Relaxed structures from a DFT study of Pt at the coincidence interface of Ru(0001) with O-terminated α-quartz SiO2(0001)

They can include metastable forms and reference structures, such as a clean host or a free molecule. Learned potentials proposed many of the starting structures, and made any amorphous part.

A periodic cell (O48PtRu90Si20), relaxed in r2SCAN with the first 25 atoms held:
159
Lattice="9.4652 2.342 0 -6.7608 7.0261 0 0.3336 -0.0335 25.4261" pbc="T T T"
Si 2.09 1.326 21.896
Si 6.592 3.058 21.914
Si 3.557 6.033 21.892
Si -1.089 5.077 21.99
O 6.552 4.449 22.728
O 3.452 4.636 22.679
O 1.813 2.608 22.83
O -4.709 7.048 22.891
O 6.249 1.89 23.028
O -1.665 6.231 23.013
O 3.222 7.204 22.991
O -0.812 3.856 23.058
Ru -3.401 7.061 24.588
Ru -0.599 7.055 24.646
Ru 7.449 2.318 24.739
Ru -0.624 2.4 24.715
Ru 2.076 2.408 24.726
Ru 4.856 2.367 24.683
Ru -1.95 4.682 24.677
Ru 0.694 4.678 24.705
Ru 3.458 4.68 24.659
Ru 6.185 4.686 24.655
Ru 2.101 7.044 24.679
Ru -5.979 7.071 24.673
Ru 4.692 7.06 24.674
Ru 1.762 0.832 1.287
Ru -2.32 3.176 1.302
Ru 0.4 3.173 1.323
Ru 3.114 3.178 1.303
Ru 5.806 3.199 1.317
Ru 8.522 3.174 1.298
Ru -3.662 5.536 1.265
Ru -0.963 5.539 1.286
Ru 1.751 5.516 1.28
Ru 4.461 5.523 1.28
Ru -2.302 7.856 1.279
Ru 0.398 7.861 1.329
Ru 3.086 7.868 1.31
Ru -0.956 2.398 3.444
Ru 1.761 2.398 3.44
Ru 4.45 2.398 3.428
Ru 7.166 2.408 3.447
Ru -2.318 4.746 3.42
Ru 0.405 4.747 3.424
Ru 3.104 4.742 3.438
Ru 5.796 4.749 3.433
Ru -6.36 7.091 3.435
Ru -3.654 7.084 3.428
Ru -0.957 7.086 3.436
Ru 1.75 7.074 3.435
Ru 4.458 7.081 3.427
Ru 1.757 0.832 5.577
Ru -2.309 3.179 5.568
Ru 0.399 3.179 5.577
Ru 3.107 3.181 5.574
Ru 5.803 3.177 5.586
Ru 8.514 3.175 5.577
Ru -3.662 5.523 5.57
Ru -0.955 5.522 5.569
Ru 1.75 5.516 5.584
Ru 4.454 5.522 5.575
Ru -2.306 7.863 5.577
Ru 0.396 7.859 5.57
Ru 3.102 7.857 5.586
Ru -0.958 2.396 7.7
Ru 1.751 2.391 7.705
Ru 4.461 2.391 7.718
Ru 7.157 2.396 7.71
Ru -2.297 4.739 7.708
Ru 0.389 4.738 7.703
Ru 3.111 4.74 7.722
Ru 5.802 4.73 7.716
Ru -6.351 7.079 7.702
Ru -3.646 7.077 7.715
Ru -0.966 7.084 7.717
Ru 1.746 7.078 7.712
Ru 4.46 7.068 7.715
Ru 1.795 0.807 9.823
Ru -2.313 3.162 9.821
Ru 0.383 3.164 9.805
Ru 3.124 3.196 9.827
Ru 8.517 3.18 9.819
Ru 1.769 5.503 9.844
Ru 0.375 7.85 9.848
Ru 3.105 7.835 9.81
Ru 5.809 3.152 9.878
Ru -3.649 5.527 9.852
Ru -0.958 5.544 9.862
Ru 4.442 5.491 9.871
Ru -2.314 7.846 9.899
Ru 0.417 4.708 11.832
Ru -6.394 7.025 11.814
Ru 1.714 7.095 11.843
Pt 1.738 2.334 11.93
Ru -0.958 2.396 11.878
Ru 7.256 2.411 11.889
Ru 4.463 2.516 11.929
Ru -2.308 4.651 11.863
Ru 5.841 4.785 11.905
Ru 4.441 7.119 11.855
Ru 3.03 4.712 12.033
Ru -3.702 6.94 12.049
Ru -0.857 7.031 12.018
O -2.232 8.011 13.386
O 8.877 2.163 13.585
O -3.047 3.664 13.562
O 1.543 4.633 13.603
O 3.969 3.409 13.749
O -4.575 5.759 13.708
O 0.441 6.981 13.66
O -0.855 2.386 13.847
Si -0.344 1.067 14.615
Si 4.484 2.15 14.625
Si -3.746 4.682 14.619
Si 1.028 5.805 14.624
O 1.198 1.306 15.06
O 5.953 2.523 15.149
O -2.61 5.427 15.494
O 2.23 6.447 15.475
O -0.023 5.136 15.637
O 4.807 6.149 15.618
O 3.613 1.616 15.862
O 8.376 2.993 15.992
Si 2.095 1.37 16.395
Si 6.894 2.588 16.461
Si -1.388 5.019 16.475
Si 3.444 6.078 16.467
O -1.559 3.52 17.044
O 3.244 4.595 17.065
O 0.073 8.158 17.138
O -4.772 7.025 17.227
O 1.664 2.572 17.39
O 6.445 3.711 17.537
O -1.368 6.036 17.725
O 3.479 7.1 17.701
Si -2.244 2.626 18.208
Si 2.367 3.802 18.169
Si -0.727 7.392 18.31
Si -5.469 6.122 18.374
O 1.237 4.744 18.846
O 4.829 1.255 18.885
O 6.1 5.831 18.974
O 2.678 9.142 19.014
O -1.119 2.138 19.263
O 3.308 3.303 19.369
O -4.344 5.839 19.509
O 0.334 7.1 19.487
Si 4.3 2.239 20.046
Si 1.15 5.832 20.049
Si -0.423 0.925 20.076
Si -3.569 4.571 20.153
O 2.62 6.209 20.577
O 0.959 1.383 20.747
O 5.523 3.039 20.709
O -2.117 4.938 20.764
O 3.536 1.375 21.172
O 8.041 2.752 21.24
O 0.362 5.32 21.357
O 5.049 6.314 21.366

A periodic cell (O48PtRu90Si20), relaxed in r2SCAN with the first 25 atoms held:
159
Lattice="9.4652 2.342 0 -6.7608 7.0261 0 0.3336 -0.0335 25.4261" pbc="T T T"
Si 2.09 1.326 21.896
Si 6.592 3.058 21.914
Si 3.557 6.033 21.892
Si -1.089 5.077 21.99
O 6.552 4.449 22.728
O 3.452 4.636 22.679
O 1.813 2.608 22.83
O -4.709 7.048 22.891
O 6.249 1.89 23.028
O -1.665 6.231 23.013
O 3.222 7.204 22.991
O -0.812 3.856 23.058
Ru -3.401 7.061 24.588
Ru -0.599 7.055 24.646
Ru 7.449 2.318 24.739
Ru -0.624 2.4 24.715
Ru 2.076 2.408 24.726
Ru 4.856 2.367 24.683
Ru -1.95 4.682 24.677
Ru 0.694 4.678 24.705
Ru 3.458 4.68 24.659
Ru 6.185 4.686 24.655
Ru 2.101 7.044 24.679
Ru -5.979 7.071 24.673
Ru 4.692 7.06 24.674
Ru 1.759 0.833 1.289
Ru -2.323 3.177 1.302
Ru 0.396 3.175 1.325
Ru 3.111 3.18 1.306
Ru 5.801 3.201 1.315
Ru 8.517 3.175 1.295
Ru -3.666 5.539 1.264
Ru -0.967 5.541 1.286
Ru 1.748 5.518 1.28
Ru 4.456 5.525 1.279
Ru -2.306 7.858 1.278
Ru 0.394 7.863 1.326
Ru 3.081 7.872 1.31
Ru -0.967 2.401 3.444
Ru 1.752 2.401 3.432
Ru 4.442 2.403 3.43
Ru -2.328 4.748 3.421
Ru 3.095 4.747 3.438
Ru 0.394 4.752 3.426
Ru 5.787 4.754 3.431
Ru -6.37 7.095 3.435
Ru -3.662 7.088 3.432
Ru -0.966 7.091 3.429
Ru 1.74 7.081 3.432
Ru 4.449 7.086 3.427
Ru 7.154 2.411 3.453
Ru 1.743 0.84 5.576
Ru -2.325 3.185 5.576
Ru 0.385 3.186 5.571
Ru 3.091 3.185 5.573
Ru 5.787 3.184 5.585
Ru 8.499 3.182 5.569
Ru -3.677 5.53 5.569
Ru -0.972 5.527 5.57
Ru 1.736 5.524 5.573
Ru 4.439 5.533 5.573
Ru -2.321 7.867 5.577
Ru 0.38 7.865 5.568
Ru 3.089 7.869 5.59
Ru 0.39 0.071 7.703
Ru -0.976 2.404 7.699
Ru 1.731 2.397 7.709
Ru 4.432 2.397 7.722
Ru 7.136 2.404 7.712
Ru -2.322 4.744 7.706
Ru 0.367 4.746 7.705
Ru 3.088 4.748 7.718
Ru 5.776 4.738 7.704
Ru -3.671 7.095 7.728
Ru -0.988 7.091 7.703
Ru 1.726 7.092 7.698
Ru 4.438 7.084 7.718
Ru -2.338 3.165 9.826
Ru 0.355 3.17 9.818
Ru 8.492 3.194 9.811
Ru 1.735 5.525 9.819
Ru 0.354 7.847 9.812
Ru 3.073 7.864 9.815
Ru 1.762 0.83 9.873
Ru 3.092 3.199 9.854
Ru 5.761 3.17 9.861
Ru -3.676 5.544 9.855
Ru 4.414 5.519 9.858
Ru -0.994 5.554 9.853
Ru -2.336 7.86 9.906
Ru 0.39 4.709 11.805
Ru -6.412 7.049 11.837
Ru 1.68 7.08 11.846
Ru -0.946 2.411 11.888
Ru 1.701 2.426 11.854
Ru -2.326 4.655 11.863
Ru 2.979 4.746 11.918
Ru 5.761 4.81 11.908
Ru 4.425 7.134 11.857
Pt 7.128 2.442 11.958
Ru 4.382 2.534 11.961
Ru -0.884 7.033 12.008
Ru -3.761 6.982 12.059
O -2.263 7.957 13.382
O -3.025 3.614 13.558
O 1.523 4.487 13.562
O 0.494 6.891 13.645
O -4.505 5.735 13.704
O 2.454 9.141 13.685
O -0.781 2.343 13.844
O 3.947 3.321 13.826
Si -3.677 4.662 14.62
Si 1.091 5.695 14.589
Si -0.213 1.07 14.652
Si 4.532 2.073 14.655
O 1.3 1.419 15.114
O 6.034 2.432 15.113
O -2.505 5.412 15.438
O 2.344 6.325 15.371
O 0.07 5.102 15.678
O 4.907 6.166 15.675
O 3.721 1.547 15.941
O 8.446 2.987 15.994
Si 6.956 2.575 16.437
Si 2.185 1.373 16.453
Si -1.323 5.017 16.474
Si 3.503 6.052 16.452
O -1.521 3.531 17.06
O 3.316 4.589 17.099
O -4.761 7.008 17.233
O 0.132 8.171 17.17
O 1.754 2.558 17.463
O 6.47 3.722 17.473
O -1.345 6.06 17.702
O 3.439 7.11 17.658
Si -2.23 2.617 18.191
Si 2.416 3.826 18.206
Si -0.718 7.412 18.31
Si -5.477 6.103 18.365
O 1.262 4.773 18.836
O 4.825 1.275 18.869
O 6.109 5.807 18.969
O 2.681 9.123 19.025
O -1.119 2.114 19.254
O 3.327 3.349 19.435
O -4.352 5.803 19.495
O 0.309 7.106 19.515
Si -0.42 0.913 20.079
Si 4.305 2.239 20.054
Si -3.566 4.548 20.146
Si 1.147 5.843 20.053
O 2.614 6.227 20.584
O 0.964 1.38 20.744
O 5.541 3.028 20.704
O -2.119 4.929 20.764
O 3.539 1.367 21.173
O 8.05 2.754 21.253
O 0.364 5.307 21.355
O 5.05 6.296 21.361

A periodic cell (O48PtRu90Si20), relaxed in r2SCAN with the first 25 atoms held:
159
Lattice="9.4652 2.342 0 -6.7608 7.0261 0 0.3336 -0.0335 25.4261" pbc="T T T"
Si 2.09 1.326 21.896
Si 6.592 3.058 21.914
Si 3.557 6.033 21.892
Si -1.089 5.077 21.99
O 6.552 4.449 22.728
O 3.452 4.636 22.679
O 1.813 2.608 22.83
O -4.709 7.048 22.891
O 6.249 1.89 23.028
O -1.665 6.231 23.013
O 3.222 7.204 22.991
O -0.812 3.856 23.058
Ru -3.401 7.061 24.588
Ru -0.599 7.055 24.646
Ru 7.449 2.318 24.739
Ru -0.624 2.4 24.715
Ru 2.076 2.408 24.726
Ru 4.856 2.367 24.683
Ru -1.95 4.682 24.677
Ru 0.694 4.678 24.705
Ru 3.458 4.68 24.659
Ru 6.185 4.686 24.655
Ru 2.101 7.044 24.679
Ru -5.979 7.071 24.673
Ru 4.692 7.06 24.674
Ru 1.761 0.834 1.289
Ru -2.32 3.179 1.299
Ru 0.399 3.177 1.325
Ru 3.115 3.18 1.305
Ru 5.804 3.202 1.317
Ru 8.521 3.176 1.297
Ru -3.662 5.54 1.261
Ru -0.963 5.542 1.285
Ru 1.752 5.519 1.279
Ru 4.461 5.526 1.28
Ru -2.302 7.858 1.278
Ru 0.399 7.864 1.329
Ru 3.086 7.873 1.311
Ru -0.958 2.406 3.444
Ru 1.76 2.405 3.434
Ru 4.45 2.403 3.435
Ru 7.164 2.414 3.445
Ru 3.105 4.749 3.438
Ru -2.318 4.753 3.43
Ru 0.403 4.754 3.425
Ru 5.795 4.758 3.431
Ru -6.361 7.099 3.437
Ru -3.653 7.09 3.428
Ru -0.958 7.092 3.431
Ru 1.75 7.082 3.435
Ru 4.459 7.087 3.423
Ru 1.758 0.845 5.578
Ru -2.31 3.19 5.569
Ru 0.399 3.189 5.582
Ru 3.108 3.191 5.572
Ru 5.802 3.187 5.581
Ru 8.514 3.186 5.569
Ru -3.66 5.534 5.569
Ru -0.954 5.532 5.574
Ru 1.753 5.527 5.574
Ru 4.456 5.534 5.584
Ru -2.308 7.872 5.578
Ru 0.395 7.869 5.569
Ru 3.104 7.872 5.582
Ru 0.412 0.077 7.708
Ru -0.956 2.41 7.699
Ru 1.752 2.405 7.706
Ru 4.463 2.4 7.733
Ru 7.156 2.41 7.708
Ru -2.3 4.75 7.715
Ru 5.803 4.74 7.709
Ru 0.391 4.757 7.701
Ru 3.116 4.752 7.722
Ru -3.649 7.097 7.714
Ru -0.962 7.101 7.709
Ru 1.748 7.099 7.704
Ru 4.457 7.087 7.705
Ru -2.316 3.161 9.815
Ru 0.383 3.178 9.817
Ru 8.513 3.198 9.815
Ru 1.77 5.534 9.817
Ru -3.665 5.551 9.832
Ru 0.379 7.868 9.844
Ru 3.11 7.869 9.806
Ru 1.795 0.841 9.865
Ru 3.124 3.202 9.851
Ru 5.803 3.171 9.881
Ru 4.454 5.52 9.871
Ru -0.961 5.568 9.862
Ru -2.318 7.864 9.914
Ru 0.357 0.048 11.814
Ru 0.462 4.736 11.801
Ru 1.725 7.101 11.838
Ru -0.917 2.39 11.875
Ru 1.737 2.422 11.851
Ru 7.256 2.426 11.889
Ru 3.012 4.737 11.924
Ru 5.792 4.773 11.93
Ru 4.426 7.149 11.86
Ru 4.449 2.543 11.953
Pt -2.247 4.706 11.96
Ru -0.83 7.088 12.004
Ru -3.741 7.007 12.061
O -2.239 7.976 13.376
O 8.884 2.166 13.589
O -3.109 3.511 13.615
O 1.549 4.524 13.575
O 0.497 6.916 13.648
O -4.563 5.697 13.713
O -0.764 2.4 13.834
O 3.919 3.324 13.798
Si -0.312 1.065 14.617
Si 4.491 2.083 14.648
Si -3.728 4.625 14.629
Si 1.076 5.72 14.596
O 1.236 1.27 15.059
O 5.969 2.471 15.144
O -2.542 5.384 15.423
O 2.3 6.362 15.417
O 0.038 5.095 15.65
O 4.865 6.162 15.719
O 3.649 1.527 15.898
O 8.384 3.014 15.985
Si 2.117 1.317 16.407
Si 6.909 2.582 16.455
Si -1.351 4.998 16.452
Si 3.46 6.043 16.485
O -1.545 3.513 17.047
O 3.261 4.559 17.081
O -4.79 6.968 17.224
O 0.109 8.161 17.151
O 1.689 2.526 17.396
O 6.446 3.709 17.52
O -1.359 6.04 17.682
O 3.411 7.072 17.717
Si -2.242 2.62 18.201
Si 2.374 3.766 18.175
Si -0.714 7.38 18.298
Si -5.497 6.086 18.379
O 4.842 1.234 18.889
O 1.241 4.707 18.85
O 6.103 5.822 18.974
O 2.666 9.132 19.023
O -1.122 2.129 19.261
O 3.31 3.276 19.381
O -4.365 5.812 19.509
O 0.339 7.068 19.477
Si 4.309 2.216 20.049
Si 1.155 5.806 20.044
Si -0.423 0.922 20.079
Si -3.57 4.559 20.153
O 2.622 6.195 20.574
O 0.963 1.381 20.744
O 5.529 3.028 20.707
O -2.12 4.938 20.764
O 3.541 1.36 21.18
O 8.046 2.755 21.249
O 0.364 5.308 21.357
O 5.052 6.304 21.371

A periodic cell (O48PtRu90Si20), relaxed in r2SCAN with the first 25 atoms held:
159
Lattice="9.4652 2.342 0 -6.7608 7.0261 0 0.3336 -0.0335 25.4261" pbc="T T T"
Si 2.09 1.326 21.896
Si 6.592 3.058 21.914
Si 3.557 6.033 21.892
Si -1.089 5.077 21.99
O 6.552 4.449 22.728
O 3.452 4.636 22.679
O 1.813 2.608 22.83
O -4.709 7.048 22.891
O 6.249 1.89 23.028
O -1.665 6.231 23.013
O 3.222 7.204 22.991
O -0.812 3.856 23.058
Ru -3.401 7.061 24.588
Ru -0.599 7.055 24.646
Ru 7.449 2.318 24.739
Ru -0.624 2.4 24.715
Ru 2.076 2.408 24.726
Ru 4.856 2.367 24.683
Ru -1.95 4.682 24.677
Ru 0.694 4.678 24.705
Ru 3.458 4.68 24.659
Ru 6.185 4.686 24.655
Ru 2.101 7.044 24.679
Ru -5.979 7.071 24.673
Ru 4.692 7.06 24.674
Ru 1.767 0.842 1.29
Ru -2.315 3.187 1.302
Ru 0.405 3.186 1.324
Ru 3.12 3.188 1.302
Ru 5.811 3.211 1.314
Ru 8.527 3.184 1.296
Ru -3.658 5.547 1.264
Ru -0.956 5.55 1.286
Ru 1.755 5.528 1.279
Ru 4.465 5.533 1.28
Ru -2.297 7.867 1.273
Ru 0.403 7.872 1.327
Ru 3.091 7.88 1.309
Ru 0.411 0.091 3.439
Ru -0.946 2.423 3.445
Ru 1.772 2.424 3.429
Ru 4.463 2.424 3.436
Ru 7.175 2.433 3.441
Ru -2.308 4.772 3.416
Ru 0.415 4.774 3.424
Ru 3.115 4.769 3.435
Ru 5.807 4.776 3.432
Ru -3.641 7.11 3.419
Ru -0.948 7.113 3.434
Ru 1.759 7.102 3.435
Ru 4.469 7.108 3.427
Ru 1.776 0.877 5.58
Ru -2.29 3.223 5.565
Ru 0.417 3.223 5.57
Ru 3.123 3.222 5.565
Ru 5.824 3.223 5.591
Ru 8.534 3.219 5.566
Ru -3.642 5.565 5.571
Ru -0.938 5.563 5.568
Ru 1.768 5.562 5.575
Ru 4.471 5.567 5.574
Ru -2.287 7.903 5.568
Ru 0.412 7.901 5.575
Ru 3.123 7.903 5.577
Ru 0.439 0.116 7.715
Ru -0.924 2.457 7.704
Ru 1.773 2.45 7.695
Ru 4.487 2.457 7.715
Ru 7.182 2.455 7.692
Ru -2.273 4.796 7.716
Ru 0.411 4.799 7.707
Ru 3.134 4.805 7.709
Ru 5.831 4.793 7.704
Ru -3.625 7.132 7.709
Ru -0.935 7.136 7.719
Ru 1.765 7.143 7.709
Ru 4.482 7.13 7.713
Ru -2.273 3.229 9.83
Ru 0.431 3.222 9.825
Ru 5.856 3.231 9.848
Ru 8.544 3.247 9.813
Ru 3.12 3.261 9.808
Ru -3.628 5.58 9.846
Ru 1.784 5.588 9.82
Ru -2.265 7.915 9.841
Ru 0.399 7.921 9.843
Ru 3.135 7.912 9.816
Ru 1.821 0.894 9.859
Ru -0.941 5.609 9.889
Ru 4.478 5.573 9.861
Ru 0.386 0.091 11.814
Ru 0.482 4.77 11.826
Ru 1.722 7.152 11.844
Ru -0.87 2.458 11.867
Ru 1.824 2.456 11.898
Ru 7.296 2.495 11.888
Pt 4.513 2.561 11.938
Ru -2.325 4.712 11.896
Ru 3.035 4.848 11.912
Ru 5.879 4.875 11.9
Ru -3.538 7.102 11.909
Ru 4.466 7.217 11.883
Ru -0.899 7.093 12.144
O 8.782 2.214 13.519
O -3.075 3.576 13.601
O 1.592 4.651 13.601
O 3.281 2.534 13.676
O 0.509 7.007 13.655
O -2.274 7.257 13.71
O -0.782 2.449 13.813
O -4.935 5.381 13.834
Si -0.483 1.08 14.608
Si 4.201 1.585 14.63
Si 0.949 5.756 14.626
Si -3.964 4.417 14.692
O 5.527 2.417 15.093
O 1.004 1.216 15.199
O -0.27 5.088 15.44
O 4.636 5.758 15.632
O 2.057 6.337 15.638
O -2.905 5.174 15.65
O 8.014 3.001 15.814
O 3.453 1.185 16.005
Si 6.569 2.537 16.332
Si -1.527 4.875 16.433
Si 1.921 1.075 16.507
Si 3.294 5.794 16.524
O -1.562 3.369 17.03
O 2.958 4.293 16.994
O -0.124 8.105 17.015
O -5.098 6.664 17.157
O 6.239 3.649 17.469
O 1.592 2.201 17.626
O -1.402 5.897 17.675
O 3.442 6.711 17.844
Si 2.272 3.532 18.239
Si 7.184 4.786 18.157
Si -0.746 7.255 18.235
Si 3.903 8.143 18.427
O 1.191 4.468 19
O -1.891 8.085 18.991
O -1.127 1.83 19.109
O 6.171 5.654 19.054
O 2.67 8.834 19.198
O 3.388 3.186 19.332
O 0.447 6.941 19.271
O -4.296 5.678 19.43
Si 1.169 5.723 20.028
Si -0.404 0.764 20.083
Si 4.349 2.137 20.059
Si -3.526 4.457 20.153
O 2.633 6.128 20.562
O 0.971 1.327 20.721
O 5.56 2.987 20.688
O -2.09 4.882 20.759
O 3.555 1.355 21.221
O 8.065 2.741 21.305
O 0.35 5.411 21.382
O 5.059 6.303 21.391

A periodic cell (O48PtRu90Si20), relaxed in r2SCAN with the first 25 atoms held:
159
Lattice="9.4652 2.342 0 -6.7608 7.0261 0 0.3336 -0.0335 25.4261" pbc="T T T"
Si 2.09 1.326 21.896
Si 6.592 3.058 21.914
Si 3.557 6.033 21.892
Si -1.089 5.077 21.99
O 6.552 4.449 22.728
O 3.452 4.636 22.679
O 1.813 2.608 22.83
O -4.709 7.048 22.891
O 6.249 1.89 23.028
O -1.665 6.231 23.013
O 3.222 7.204 22.991
O -0.812 3.856 23.058
Ru -3.401 7.061 24.588
Ru -0.599 7.055 24.646
Ru 7.449 2.318 24.739
Ru -0.624 2.4 24.715
Ru 2.076 2.408 24.726
Ru 4.856 2.367 24.683
Ru -1.95 4.682 24.677
Ru 0.694 4.678 24.705
Ru 3.458 4.68 24.659
Ru 6.185 4.686 24.655
Ru 2.101 7.044 24.679
Ru -5.979 7.071 24.673
Ru 4.692 7.06 24.674
Ru 1.761 0.834 1.286
Ru -2.32 3.179 1.301
Ru 0.4 3.178 1.323
Ru 3.115 3.181 1.305
Ru 5.805 3.203 1.317
Ru 8.521 3.178 1.297
Ru -3.663 5.54 1.262
Ru -0.963 5.542 1.286
Ru 1.751 5.52 1.279
Ru 4.46 5.526 1.28
Ru -2.303 7.859 1.274
Ru 0.399 7.864 1.327
Ru 3.086 7.873 1.31
Ru -0.958 2.407 3.445
Ru 1.759 2.406 3.429
Ru 4.451 2.404 3.43
Ru 7.165 2.415 3.444
Ru 3.103 4.749 3.438
Ru -2.319 4.754 3.415
Ru 0.403 4.757 3.427
Ru 5.795 4.759 3.433
Ru -6.361 7.099 3.434
Ru -3.653 7.092 3.431
Ru -0.958 7.095 3.43
Ru 1.749 7.084 3.434
Ru 4.458 7.09 3.424
Ru 1.754 0.849 5.575
Ru -2.312 3.194 5.566
Ru 0.398 3.193 5.571
Ru 3.106 3.194 5.576
Ru 5.803 3.192 5.583
Ru 8.512 3.189 5.567
Ru -3.662 5.534 5.568
Ru -0.958 5.535 5.574
Ru 1.75 5.532 5.573
Ru 4.452 5.536 5.571
Ru -2.307 7.875 5.569
Ru 0.395 7.872 5.569
Ru 3.103 7.874 5.583
Ru 0.403 0.076 7.698
Ru -0.961 2.417 7.702
Ru 1.747 2.412 7.693
Ru 4.464 2.412 7.72
Ru 7.156 2.416 7.708
Ru 5.8 4.747 7.718
Ru -2.305 4.755 7.706
Ru 0.386 4.76 7.706
Ru 3.113 4.754 7.722
Ru -3.655 7.095 7.709
Ru -0.961 7.105 7.713
Ru 1.745 7.103 7.711
Ru 4.454 7.085 7.705
Ru 1.773 0.858 9.821
Ru -2.312 3.185 9.829
Ru 0.383 3.188 9.812
Ru 8.511 3.206 9.816
Ru -3.656 5.526 9.834
Ru 1.771 5.534 9.824
Ru -2.293 7.878 9.842
Ru 3.116 7.868 9.814
Ru 3.125 3.203 9.856
Ru 5.799 3.174 9.891
Ru 4.447 5.526 9.867
Ru -0.967 5.572 9.866
Ru 0.379 7.871 9.851
Ru 0.351 0.052 11.817
Ru 1.717 2.442 11.846
Ru 0.433 4.726 11.802
Ru 1.714 7.098 11.838
Ru -0.926 2.427 11.873
Ru 7.277 2.435 11.896
Ru -2.315 4.66 11.886
Ru 3.044 4.737 11.939
Ru 5.832 4.814 11.908
Ru 4.435 7.142 11.897
Ru 4.463 2.5 11.973
Pt -3.662 7.079 11.96
Ru -0.837 7.094 12.038
O -2.05 8.061 13.502
O 8.838 2.194 13.579
O -3.012 3.549 13.586
O 1.514 4.498 13.566
O 0.547 6.917 13.64
O -0.704 2.421 13.831
O 3.914 3.371 13.767
O -4.862 5.362 13.836
Si -0.294 1.074 14.617
Si 1.069 5.695 14.597
Si 4.532 2.194 14.691
Si -3.798 4.48 14.673
O 1.267 1.229 15.042
O 5.963 2.688 15.218
O 2.312 6.255 15.446
O -2.669 5.347 15.459
O -0.052 5.131 15.595
O 4.912 5.909 15.774
O 3.657 1.626 15.917
O 8.415 3.039 15.999
Si 2.131 1.331 16.401
Si -1.417 5.014 16.436
Si 6.94 2.631 16.495
Si 3.483 5.964 16.514
O -1.544 3.531 17.059
O 0.086 8.17 17.102
O 3.251 4.525 17.184
O -4.736 6.989 17.234
O 1.635 2.521 17.389
O 6.52 3.693 17.633
O -1.391 6.067 17.657
O 3.458 7.089 17.663
Si -2.206 2.652 18.244
Si 2.323 3.723 18.224
Si -0.714 7.392 18.27
Si -5.483 6.1 18.358
O 4.859 1.246 18.897
O 1.195 4.673 18.89
O 6.113 5.84 18.99
O 2.669 9.156 18.984
O -1.072 2.192 19.304
O 3.238 3.209 19.434
O 0.358 7.068 19.431
O -4.383 5.82 19.52
Si 1.149 5.811 20.045
Si -0.416 0.928 20.069
Si 4.303 2.197 20.071
Si -3.575 4.576 20.164
O 2.625 6.187 20.566
O 0.972 1.36 20.744
O 5.506 3.037 20.725
O -2.12 4.953 20.765
O 3.555 1.327 21.205
O 8.035 2.751 21.222
O 0.361 5.352 21.373
O 5.054 6.314 21.382
